We ran r2SCAN on Sb substituting for Sn in CdSnTe3 in R3m (1 in 7) (remark: doubtful: it includes the strain energy of another functional's geometry) and found that its substitution energy is 0.24 eV.